Within DFT-r2SCAN, Sr₃AlTi₂O₉ [No. 164] is found to have a free-carrier plasma energy without interband screening of 1.89 eV, a ħω of the lowest plasmon of 1.05 eV, a transparency bandwidth above the plasmon resonance of 2.51 eV, an αs (opaque sample) of 81 %, a daylight transmittance of a 10 nm film of 96 % and a hyperbolic spectral bandwidth Δ(ħω) of 0.00 eV. LaMgAgAu [No. 216] was studied in DFT-r2SCAN, where its free-carrier plasma energy without interband screening equals 5.04 eV, its ħω of the lowest plasmon equals 11.42 eV, its −ε1/ε2 at 633 nm equals 0.97, its αs (opaque sample) equals 37 %, its daylight transmittance of a 10 nm film equals 44 % and its mean ε2 over 800–2500 nm (interband only, no Drude term) equals 28. LaAg [No. 62] was studied in DFT-r2SCAN, where its free-carrier plasma energy without interband screening equals 2.48 eV, its lowest of the three principal unscreened plasma energies equals 2.24 eV, its ħω of the lowest plasmon equals 4.99 eV, its transparency bandwidth above the plasmon resonance equals 0.00 eV, its −ε1/ε2 at 633 nm equals 0.71 and its αs (opaque sample) equals 38 %. Within DFT-r2SCAN, C1b MnAuSn is found to have a free-carrier plasma energy without interband screening of 5.86 eV, a ħω of the lowest plasmon of 12.76 eV, an αs (opaque sample) of 44 %, a daylight transmittance of a 10 nm film of 36 % and a mean ε2 over 800–2500 nm (interband only, no Drude term) of 14.